Computed values

We ran r²SCAN+rVV10 on a (0001)-oriented Bi₃Cu₂Sb₃O₁₄ surface (space group R3̄m) and found that its surface energy is 1.20 J/m².

When a (001)-oriented Ti₂NbSn surface (space group Cmcm) is calculated with GGA-PBEsol, the surface energy is 1.92 J/m².